crystal & symmetry & system & functional & remark & result & lab value \\
\hline
O3-NaScO$_{2}$ & R-3m & -1% (0001) biaxial strain & PET-OMat-S (machine-learned potential) & - & strain energy E$_{s}$ 2.377 meV atom⁻¹; avg. in-plane stress (+ = tension) -3.229 GPa & - \\
TiMoCu$_{2}$ & Pmmm & - & PBEsol & - & atomic volume 13.4 Å3/atom & - \\
TlYTe$_{2}$ & R-3m & - & PET-OMAD-S (machine-learned potential) & - & atomic volume 32.9 Å3/atom & - \\
KO & P63/mmc & - & PBE & doubtful & hole effective mass (harmonic mean over directions) 2.695 mₑ & - \\
alpha-Ti & P63/mmc & -2.4% biaxial strain in the (0001) plane, other dimensions held & GFN1-xTB (tight binding) & without LO-TO splitting & highest optical phonon frequency at Γ 316 cm-1 & - \\
LuBS$_{3}$ & R-3c & - & PET-OMAD-S (machine-learned potential) & without LO-TO splitting & highest optical phonon frequency at Γ 828 cm-1 & - \\
TaVC & P3m1 & - & AM05+SOC & - & density of states N(E) averaged over approximately E$_{F}$ ± 0.2 eV 0.404 states/eV per atom; mean Fermi velocity ⟨v$_{F}$⟩ 2.384 10⁵ m/s & - \\
MoVC$_{2}$ & R-3m & - & r²SCAN & - & lattice parameter a 3.008 Å; c-axis lattice parameter 14.81 Å; volumetric mass density 7.337 g/cc; average nearest-neighbour interatomic distance 2.113 Å & - \\
WN & P63/mmc & - & PBEsol & without LO-TO splitting & highest optical phonon frequency at Γ 484 cm-1 & - \\
L12 ScAl3 & Pm-3m & -4.5% biaxial strain in the (110) plane & r²SCAN & - & atomic volume 15.9 Å3/atom & - \\
δ-TiH$_{2}$ & Fm-3m & at 6 GPa & PET-OMAD-S (machine-learned potential) & - & minimum optical phonon frequency ω$_{min}$ at the Γ point (imaginary modes negative) 1257 cm-1 & - \\
Pt & - & - & r²SCAN & - & electron-phonon resistivity at 300 K 10.4 micro-ohm cm & resistivity 10.6 μΩ cm (face-centered cubic) \\
RbLaO$_{2}$ & R-3m & at 5 GPa & PBEsol & - & relative volume variation -6.003 % & - \\
NaCl & - & at 6 GPa & PBEsol & - & hole effective mass (harmonic mean over directions) 1.085 mₑ & - \\
K2CaMgF6 & Fm-3m & - & PBEsol & - & VRH shear modulus G 32.71 GPa; polycrystalline Young's modulus (Hill) 83.66 GPa; highest Γ-point phonon frequency of the simulation cell 501.2 cm-1; Voigt-Reuss-Hill Poisson ratio ν$_{VRH}$ 0.279; polycrystalline longitudinal sound velocity 6.066 km/s; polycrystalline transverse sound velocity 3.358 km/s & - \\
TiCl$_{2}$ & Fm-3m & - & LDA & - & maximum site-projected spin moment 1.418 μ_B & - \\
TiAgIrAl & F-43m & - & PBEsol & - & density of states N(E) averaged over approximately E$_{F}$ ± 0.2 eV 0.854 states/eV per atom; mean Fermi velocity ⟨v$_{F}$⟩ 2.751 10⁵ m/s; VRH shear modulus G 43.30 GPa; polycrystalline Young's modulus (Hill) 120.5 GPa; elastic stiffness coefficient c$_{11}$ 206.8 GPa; elastic stiffness coefficient c$_{12}$ 175.0 GPa & - \\
KSnAs & P6$_{3}$mc & - & r2SCAN+D3(BJ) & doubtful: it includes the strain energy of another functional's geometry & heat of formation -0.51 eV per atom & - \\
MoGeSi & Fdd2 & - & revPBE & doubtful: it includes the strain energy of another functional's geometry & heat of formation -0.17 eV per atom & - \\
wurtzite ZnO & P63mc & - & HSE06@PBE & - & calculated direct band gap 2.566 eV & band gap 3.2 eV (bulk) \\
perovskite-type YRh$_{3}$B & - & - & PET-OMAD-S (machine-learned potential) & without LO-TO splitting & highest optical phonon frequency at Γ 529 cm-1 & - \\
SnZrSe4 & I-4 & - & HSE06 & - & calculated bandgap 1.56 eV & - \\
ordered Sc$_{0.5}$Al$_{0.5}$N & P3m1 & - & PBE0 & - & calculated bandgap 5.26 eV & - \\
PbGe & F-43m & - & LDA & - & density of states N(E) averaged over approximately E$_{F}$ ± 0.2 eV 0.116 states/eV per atom & - \\